Simulation summary

Q: What does MACE-MPA-0 (machine-learned potential) give for HfZrSi2O8 in I-4m2, #119?
A: The energy of formation is -3.32 eV per atom.

Q: What does DFT (PBE) give for HfWO4 in P21/c, #14 (uniaxial strain ε = -1% along [010])?
A: The volume is 12.1 Å³ per atom.